{"formula": "Si2ON2", "sg": "Cmc21", "xc": "HSE06", "calculated minimum direct energy gap [eV]": 6.61}